DFT results

| Crystal | Space group | Case | Functional | Remark | Result |
|---|---|---|---|---|---|
| ordered Sn0.5Si0.5O2 | P2_1 | - | PBE | - | formation energy -1.9 eV per atom |
| MnSb2Se2Te2 | - | nanosheet | vdW-DF2 | - | mean electron effective mass 0.10 electron masses |
| HgCaGeSe3 | P-6 | - | PBE | - | hole mass (harmonic mean over directions) 0.894 m_e; elastic constant C11 15.49 GPa; elastic constant C12 32.09 GPa; elastic constant C13 9.02 GPa; elastic constant C33 23.47 GPa |
| ZrSiO4 | P2 | - | PBE | doubtful | hole mass (harmonic mean over directions) 2.286 m_e |
| PbCl2 | - | nanosheet | PBEsol | - | lowest optical phonon at the zone centre (negative if imaginary) 83.25 cm⁻¹ |
| Be3HgCdSe5 | Imm2 | ε_[100] = -1.2%, uniaxial | vdW-DF2 | doubtful: it includes the strain energy of another functional's geometry | energy relative to the unstrained cell -11.29 meV/atom |
| CrB4 | Immm | - | PBEsol | - | longest distance from B to its first shell of neighbours 1.845 Å |
| ordered Si0.5Ge0.5 | F-43m | fixed SiSn cell | r2SCAN | - | shear modulus (Hill average) 41.34 GPa; Young's modulus (Hill average) 73.39 GPa; elastic constant C11 70.94 GPa; elastic constant C12 -5.51 GPa; elastic constant C44 43.56 GPa; Poisson's ratio (Hill average) -0.112 |